tetragonal GaAlSb2 in P-4m2, As_Sb defect, ordered alloy
functional: r2SCAN+rVV10
net atomic charge of As from Bader analysis, defect charge state 0: -1.40 e

rhombohedral barium titanate in R3m, Bi_Ba defect
functional: DD-RSH-CAM
ZPL energy for hole capture by the 0 charge state: 3.69 eV
d_FC (hole capture, initial charge state 0): 1.05 eV
⟨ħω⟩ (h⁺ capture, initial q = 0): 84 meV
lower limit of the Huang-Rhys parameter for hole capture at q = 0: 12.6
crossing-point barrier for nonradiative multiphonon hole capture by the center in charge state 0: 1.65 eV
vertical emission energy for radiative hole capture by the 0 state: 2.64 eV

4H-silicon carbide, Si_C-V_C, both on k sites of C, spin moment 1 μB in charge state -1 and 0 μB in charge state -2
functional: HISS
remark: the same atoms are lower as another defect; it has rearranged away from the named sites; the carrier changes its orbital on the way; one vibration describes it poorly; other motions may carry the capture; such barriers missed their lab check, and real ones can be far lower
Marcus hole-capture barrier, q = -2: 1.64 eV

amorphous indium gallium zinc oxide with an atomic ratio of In:Ga:Zn = 4:1:1, In atom (bonded to 6 O; 3.24 Å from the defect) at interstitial H (charge +1; as a hydroxyl; nearest metals Ga at 2.7 Å, In at 2.7 Å, In at 2.8 Å, In at 2.9 Å and In at 3.0 Å)
functional: r²SCAN
remark: not checked against measurements; a learned potential made the glass; includes a lasting rearrangement of the glass; without the cell's charged background, about 0.2 eV higher per unit of positive charge; with the core hole its sign may differ
initial-state In 1s core-level binding energy shift relative to the In average in the defect-free film: 0.50 eV
initial-state In 1s core-level binding energy shift relative to the same atom in the defect-free structure: -0.17 eV

the reaction Si3H8* → SiH3SiH2SiH2* + H* on Si-terminated NbSi2(10-12) precovered with 7.8 CH3O per nm², 1.53 nm² cell
functional: optB88-vdW//rev-vdW-DF2
remark: the same calculation in rev-vdW-DF2 missed its lab check on clean surfaces' barriers; the surface itself rearranges; the layer rearranges into a higher form than its reference, and a lower one may exist; the barrier may be too high, as the path starts above the reactants' lowest state
E_a of the reverse step, with the products adsorbed apart as the reference: 1.36 eV

a-Ta2O5 functionalized with OH at 4.7 groups/nm², adsorbed product of the step O-Ta(NMe2)4* + H2O → O-Ta(NMe2)3(OH)* + HNMe2 (earlier: Ta(NMe2)5 binds at O-H and loses NMe2 as HNMe2), at a coverage of 0.79/nm²
functional: r2SCAN on r2SCAN+rVV10 geometries
remark: one small patch, and a learned potential made the glass; the surface is metastable, as it has a lower form; the product may have lower forms
vacuum-level shift upon adsorption (vs. the adsorbate-free surface): -0.37 eV

Nd-doped antipolar orthorhombic Pbca HfO2 with 6.25% Nd on the cation sites and 1.56% charge-compensating O vacancies on the O sites, epitaxial constraint: polar phase (111), biaxial strain +2%, orientation of lowest energy for this phase, 1 SQS, Hf30Nd2O63
functional: GGA-PBEsol
remark: not checked against measurements
total energy difference with respect to the Pca2_1 ferroelectric film: -15.6 meV per formula unit

hydroxylated m-ZrO2(-111) surface with 4.5 nm⁻² of bridging OH, reaction O-H* + Zr(OtBu)4 → O-Zr(OtBu)3* + tBuOH (first ligand exchange), slab area 1.33 nm² per cell
functional: transition-state theory on rev-vdW-DF2//r2SCAN+rVV10
remark: r2SCAN+rVV10 missed its lab check on barriers; the products lie above the transition state
log10 of the rate constant (s⁻¹) for reaction from the adsorbed state at 100 °C: 3.1
log10 of the rate constant (s⁻¹) for reaction from the adsorbed state at 200 °C: 5.1
log10 of the rate constant (s⁻¹) for reaction from the adsorbed state at 300 °C: 6.4
log10 of the rate constant (s⁻¹) for reaction from the adsorbed state at 400 °C: 7.3

amorphous In-Zn-O with In:Zn = 1:3, Zn atom (bonded to 4 O; 3.58 Å from the defect) at an O vacancy with one H 2.2 Å away (charge -1; as H on metal; the missing O was bonded to 1 In and 3 Zn; the metals nearest to the vacant site are Zn at 1.6 Å, In at 1.9 Å, Zn at 2.1 Å, Zn at 2.2 Å and Zn at 3.2 Å)
functional: r²SCAN
remark: not checked against measurements; a learned potential made the glass; the structure isn't a minimum in HSE06; it may ionize in a larger cell; metals trap two of the electrons, and in HSE06 such forms are almost never as stable as charge +1; without the cell's charged background, about 0.2 eV higher per unit of positive charge; with the core hole its sign may differ
initial-state Zn 1s core-level binding energy shift relative to the Zn average in the defect-free film: -0.16 eV
initial-state Zn 1s core-level binding energy shift relative to the same atom in the defect-free structure: -0.06 eV

protolytic elimination of HCl from W(CH3O)2Cl3 + CH3OH to form W(CH3O)3Cl2 in the gas phase
functional: PW6B95-D3(BJ)//ωB97X-D3(BJ)
remark: the same calculation in ωB97M-V missed its lab check on transition metals' reaction enthalpies; strong spin-orbit coupling is left out
ΔH of reaction at 298 K: 10.0 kJ mol⁻¹

α-Al2O3 in R-3c, Zr on Al's site next to interstitial H, charge -2, spin 1, about C3 symmetry, nucleus: Al with 1 H at 1.61 Å and 6 O at 1.88 to 2.15 Å, 3.4 Å from the atom with the most spin
functional: DD-PBE0 on HSE06 geometries
²⁷Al C_Q: -1.64 MHz
Voronoi atomic spin population ρ: -0.003 electrons

single Se atom on free-standing graphene, divacancy with 4 rim C → O substitutions
functional: transition-state theory on rev-vdW-DF2 on r2SCAN+rVV10 geometries
remark: not checked against measurements; bonds of the sheet break open; the atom probably desorbs more easily than it passes; rough, by a factor of ten or more; no tunnelling
log_10[k(25 °C)/s⁻¹] for crossing the sheet-penetration barrier from the site where it lands: -23.1
log_10[k(400 °C)/s⁻¹] for crossing the sheet-penetration barrier from the site where it lands: -3.5

Ge atom dissolved interstitially in amorphous W2C, largest interstitial voids as initial sites, relaxed, arithmetic mean over sites
functional: RPBE on r2SCAN geometries
remark: the same calculation in r2SCAN missed its lab check; a learned potential made the glass; an estimate, as the glass settled further at some sites; single hops understate the barrier to diffusion
E_sol(TS) of the lowest-barrier hop, ref. bulk Ge: 3.29 eV

bilayer of PtSSe (S-Pt-Se from the bottom) sliding from AbC AcB to AbC BaC stacking, atomic planes listed from the bottom, A/B/C for anions and a/b/c for cations
functional: rev-vdW-DF2
remark: not checked against measurements; sensitive to the choice of valence shells
interlayer binding energy per area in AbC BaC stacking: 22.28 meV/Å^2
E_b for sliding out of AbC BaC stacking: 34.03 meV per unit cell
areal energy barrier to sliding, leaving the AbC BaC stacking configuration: 2.986 meV/Å^2
E_b for sliding out of AbC AcB stacking: 22.18 meV per unit cell
maximum lateral shear stress between the layers, starting from AbC BaC stacking: 685 MPa

perovskite-type CaTiO3 with 1 Zn on the Ti sublattice and 1 vacancy on the O sublattice per 8 formula units, minimum-energy configuration among those sampled, fully optimized, P1 symmetry, a ≤ b ≤ c in pseudocubic notation
functional: r2SCAN+rVV10
remark: not checked against measurements; the cell is polar, so this may be a frozen ferroelectric's response; includes local shifts around the defects
ionic polarisation using formal charges: 7.4 μC/cm2

α-cristobalite SiO2(101) surface with 2.4 OSi(CH3)3 and 2.4 OH groups per nm², C atom (in a molecule with no bond to the surface; bonded to 3 H and N; one of 2 alike) of intact adsorbed 1,3-dimethylimidazol-2-ylidene, at a coverage of 0.61/nm²
functional: PBEsol ΔSCF on r2SCAN+rVV10 geometries
remark: its lab check passed, but had no case like this; one of several forms of this termination
C 1s core ionization energy (relative to the vacuum level of the surface with no adsorbate, calibrated using one experimental peak): 291.11 eV

β-Si3N4(0001) with 6.0 NH2/nm² and 6.0 NH/nm², band of the rock of NH2 bonded to Si (mixed with the Si-N stretch of NH bonded to Hf and Si; the lower in wavenumber of 2 such; one mode per cell) at the reacting site after the step N-H* + HfCp(NMe2)3 → N-Hf(C5H5)(NMe2)2* + HNMe2, supercell cross-section 1.5 nm²
functional: r2SCAN+rVV10
remark: such values missed their lab check in r2SCAN+rVV10; the product may have lower forms
ω_harm: 878 cm^-1

amorphous In-Zn-O with In:Zn = 2:1, In atom (neighbours O at 2.15, 2.16, 2.26, 2.26, 2.29 and 2.35 Å; nearest metal In at 3.12 Å), pristine structure from quench run 5
functional: r2SCAN ΔSCF
remark: not checked against measurements; a learned potential made the glass
core-electron binding energy shift ΔCEBE of In 3d from the In mean in the defect-free film: 0.19 eV

cubic iron in Im-3m, pure shear stress on the (123) plane in the [11-1] direction
functional: GGA-PBEsol
relative volume change at 19.5% shear strain: 2.1 %
relative volume change at 21% shear strain: 2.3 %
relative volume change at 21.9% shear strain: 2.4 %
relative volume change at 22.8% shear strain: 2.5 %
relative volume change at 24.5% shear strain: 2.6 %

the gas-phase protolysis SiH(N(CH3)2)3 + CH3OH → SiH(N(CH3)2)2(OCH3) + HN(CH3)2
functional: transition-state theory with Eckart tunneling on r2SCAN-D4//ωB97X-D3(BJ)
remark: the same calculation in ωB97M-V missed its lab check on rates
log10(k_∞/cm³ molecule⁻¹ s⁻¹) at 100 °C: -22.4
log10(k_∞/cm³ molecule⁻¹ s⁻¹) at 200 °C: -20.9
log10(k_∞/cm³ molecule⁻¹ s⁻¹) at 300 °C: -19.9
log10(k_∞/cm³ molecule⁻¹ s⁻¹) at 400 °C: -19.1

Mo in Im-3m, free-standing 4.91 nm thick (110) film, 22 atomic layers, 300 K, current along [1-1-1]
functional: r²SCAN
remark: not checked against measurements
ballistic conductance per unit width at E − E_F = -0.2 eV: 71.8 G₀/nm
ballistic conductance per unit width at E − E_F = -0.1 eV: 74.3 G₀/nm
ballistic conductance per unit width at E − E_F = +0.1 eV: 79.6 G₀/nm
ballistic conductance per unit width at E − E_F = +0.2 eV: 85.3 G₀/nm

Mn adatom on Pd(100)
functional: transition-state theory on PBEsol
remark: the same calculation in r2SCAN+rVV10 missed its lab check on barriers
single-path hopping rate in the most favourable direction at 25 °C: 0.020 s⁻¹
single-path hopping rate in the most favourable direction at 100 °C: 15 s⁻¹
single-path hopping rate in the most favourable direction at 250 °C: 28000 s⁻¹
single-path hopping rate in the most favourable direction at 400 °C: 1.8e+06 s⁻¹

monoclinic hafnium oxide, F_O-Sn_Hf, charge 0, spin 1/2, on the O site with 3 Hf at a mean 2.08 Å, about C1 symmetry, nucleus: O with 3 Hf at 2.13 to 2.21 Å and 1 Sn at 2.21 Å, 2.21 Å from the atom with the most spin
functional: HSE
remark: this charge is never the stable one
spin-up minus spin-down p occupation in the atom's PAW sphere: 0.063 electrons

V_O–H complex near the a-HfO2/a-SiO2 interface, 1.5 Å deep in a-SiO2, measured from interface 1
functional: HSE
remark: one site in one model; the passivant doesn't stay bonded at the defect; its depth differs with its charge; not checked against measurements
E_bind of H (isolated-atom reference, positive = stable against loss of the atom), E_F at the amorphous HfO2 VBM: 4.64 eV